{"formula": "Cs₃TaO₈", "sg": "I4̄2m", "case": "ε_biax = +3% in the (110) plane", "xc": "r²SCAN", "average electron effective mass [m_e]": 1.13}
{"formula": "CaNb₂O₆", "sg": "Fm3̄m", "xc": "LDA", "average electron effective mass [m_e]": 0.37}
{"formula": "GePb2O6", "sg": "C2", "xc": "PBE", "average electron effective mass [m_e]": 0.20}
{"formula": "InAlZnO₄", "sg": "R3m", "case": "ε_biax = -1% in the (0001) plane", "xc": "LDA", "average electron effective mass [m_e]": 0.25}
{"formula": "KAu3S2", "sg": "C2/m", "case": "+1.5% uniaxial strain along [001]", "xc": "PBE", "remark": "doubtful: it relaxed to a cell whose proportions differ from the given one's by over 8%", "average electron effective mass [m_e]": 0.37}
{"formula": "paraelectric LiNbO₃", "xc": "GLLB-SC", "remark": "doubtful", "average electron effective mass [m_e]": 0.78}
{"formula": "MgHg₂Te₃", "sg": "P3m1", "xc": "PBEsol", "remark": "doubtful: the gap is so narrow that the bands may be inverted", "average electron effective mass [m_e]": 0.04}
{"formula": "CdHgBe2S4", "sg": "P3m1", "xc": "r²SCAN", "average electron effective mass [m_e]": 0.22}
{"formula": "CdInS₂Br", "sg": "C2/m", "xc": "PBE", "average electron effective mass [m_e]": 0.19}
{"formula": "BaSnO₂", "sg": "P4mm", "case": "in the PbSnO₂ lattice", "xc": "PBE", "average electron effective mass [m_e]": 0.35}
{"formula": "rutile ZnF2", "sg": "P42/mnm", "case": "-1.5% uniaxial strain along [001]", "xc": "LDA", "average electron effective mass [m_e]": 0.43}
{"formula": "CdZn₃S₃Se", "sg": "P3m1", "xc": "PBE+D3(BJ)", "average electron effective mass [m_e]": 0.15}
{"formula": "Hf₂GeO₆", "sg": "P3̄m1", "case": "in the Hf₂ZrO₆ lattice", "xc": "PBEsol", "average electron effective mass [m_e]": 0.67}
{"formula": "marcasite-type OsSb₂", "case": "+1% uniaxial strain parallel to [100]", "xc": "r²SCAN", "average electron effective mass [m_e]": 0.64}
{"formula": "alpha-LiGaO₂", "xc": "PBEsol", "average electron effective mass [m_e]": 0.40}
{"formula": "CdInAlO₄", "sg": "R3m", "xc": "PBE", "average electron effective mass [m_e]": 0.21}